DFT results

r2SCAN+U and HSE06 predicts that orthorhombic Cs₂VF₆ (Immm, #71) has an electronic permittivity of 2.13, an ionic permittivity of 3.41, a refractive index of 1.46, a birefringence of 0.005, a reflectance below the gap of 0.035 and an electronic polarisability of 11.9 Å³ per formula unit. r²SCAN predicts that cubic Ta₃Cr₃N (Fd3̄m, #227) has a rms displacement along one axis at 0 K (Ta) of 0.027 Å, a rms displacement along one axis at 0 K (Cr) of 0.038 Å and a rms displacement along one axis at 0 K (N) of 0.048 Å. r2SCAN+SOC gives electrons in MgHgSe2 (R3m) (remark: The undoped crystal's own electrons and holes change the coefficient by 10 μV/K or more up to 10¹⁸ per cm³ at 900 K, and the second set's often at heavier doping and lower temperature too. Those values hang on the gap, and on giving electrons and holes the same relaxation time. r2SCAN usually makes a gap too narrow. HSE06 gives these bands a gap of 1.00 eV) a Seebeck coefficient at 900 K (doping 1e+18 per cm³) of -291 μV/K and a Seebeck coefficient at 900 K (doping 1e+19 per cm³) of -163 μV/K. r2SCAN+SOC predicts that Cu3VSe2S2 (Cmm2) (remark: The undoped crystal's own electrons and holes change the coefficient by 10 μV/K or more up to 10¹⁸ per cm³ at 900 K, and the second set's often at heavier doping and lower temperature too. Those values hang on the gap, and on giving electrons and holes the same relaxation time. r2SCAN usually makes a gap too narrow. HSE06 gives these bands a gap of 1.77 eV) has a undoped carriers of each sign (600 K) of 1.4e+16 per cm³ and a undoped carriers of each sign (900 K) of 9.2e+17 per cm³. r²SCAN predicts that orthorhombic lead dioxide (Pnma, #62) has a vibrational free energy (50 K) of 56 meV/atom, a vibrational free energy (100 K) of 53 meV/atom, a vibrational free energy (200 K) of 41 meV/atom, a vibrational free energy (298 K) of 21 meV/atom, a vibrational free energy (600 K) of -79 meV/atom and a vibrational free energy (1000 K) of -268 meV/atom. r²SCAN predicts that Pd3Ag2S (P4132) has a vibrational free energy (50 K) of 25 meV/atom, a vibrational free energy (100 K) of 18 meV/atom, a vibrational free energy (200 K) of -9 meV/atom, a vibrational free energy (298 K) of -46 meV/atom, a vibrational free energy (600 K) of -205 meV/atom and a vibrational free energy (1000 K) of -474 meV/atom. HSE06+SOC gives electrons in BaTiO3 (C2221) a Seebeck coefficient at 900 K (doping 1e+18 per cm³) of -638 μV/K, a Seebeck coefficient at 900 K (doping 1e+19 per cm³) of -441 μV/K, a Seebeck coefficient at 900 K (doping 1e+20 per cm³) of -255 μV/K and a Seebeck coefficient at 900 K (doping 1e+21 per cm³) of -139 μV/K. r2SCAN+U predicts that CoSn(BO3)2 (R-3) has a rms displacement at 298 K (Co, c) of 0.072 Å, a rms displacement at 298 K (Co, perpendicular to c) of 0.064 Å, a rms displacement at 298 K (Sn, c) of 0.060 Å, a rms displacement at 298 K (Sn, perpendicular to c) of 0.055 Å, a rms displacement at 298 K (B, c) of 0.074 Å and a rms displacement at 298 K (B, perpendicular to c) of 0.062 Å.